Calculated properties

With a calculation of effective masses (r2SCAN on HSE06's structure, without spin-orbit coupling), we obtain for orthorhombic Pb₃Al₄O₉ in #35 an abs(E_c↑ − E_c↓) of 0.00 eV, an energy separation to the next conduction band at the CBM of 0.53 eV, a minimum VB1–VB2 splitting over states near the VBM of 0.11 eV, a smallest principal effective mass of holes of 1.46 m₀, a highest hole effective mass in any crystal direction of 4.87 m₀ and a depth of the highest opposite-spin valence state below the valence band maximum of 0.00 eV.
Calculations on rhombohedral TcSi₁₅N₃₁F in #146 with r²SCAN yield a compression modulus of 332 GPa.
Calculations on cubic Ga₇AlSb₈ in #216 with r2SCAN+rVV10 yield a cell volume per atom of 29 Å³ per atom.
With r²SCAN, we obtain for a (010) slab of orthorhombic Ti₃CuSi₃ in #63 a surface energy of 1.9 J/m².
Calculations on a (213) slab of tetragonal Pt₂ZnAl in #139 with r2SCAN+rVV10 yield a surface energy of 1.8 J/m².
With HSE, we obtain for tetragonal NaPd₂GaSe₄ in #122 a calculated smallest direct band-gap energy E_g,dir of 1.75 eV and a ρ_calc of 4.50 g cm⁻³.
Calculations on a (101̄) slab of monoclinic Na₂In₂Te₃ in #12 with r²SCAN yield an ionization energy of 4.7 eV.
Calculations on tetragonal Li₂Mg₃SnP₄ in #121 with HSE yield a calculated band gap of 2.0 eV.
With r²SCAN, we obtain for MnAuCd in I4mm a ρ_calc of 11.28 g cm⁻³, a cohesive energy of 2.75 eV/atom and a total density of states (TDOS) at E_F of 0.214 per eV per atom.
Calculations on a (102) slab of tetragonal Ta₃Re₄Al in #139 with r²SCAN yield a workfunction of 4.3 eV.
With r2SCAN+rVV10, we obtain for ZrTiSi4(BH4)8F16 in C222 a net magnetization of 0.0 μB per atom.
Experiment gives BaV2O6 (C222) a formation enthalpy of -2282 kJ/mol (298 K). With r²SCAN, we obtain for BaV2O6 in Pbcn an enthalpy of formation of -2.8 eV/atom.
With r2SCAN+rVV10, we obtain for Y3BiS6 in C2/m a ρ_calc of 4.26 g cm⁻³, a ΔE vs. competing phases of 117 meV per atom and a cohesive energy of 5.22 eV/atom.
With HSE, we obtain for rhombohedral CaCdSe₂ in #166 a calculated smallest direct band-gap energy E_g,dir of 2.72 eV and a calculated fundamental gap including spin–orbit effects of 2.47 eV.
Calculations on trigonal KMg₃ScSb₄O₁₅ in #147 with r²SCAN yield an enthalpy of formation of -2.2 eV/atom.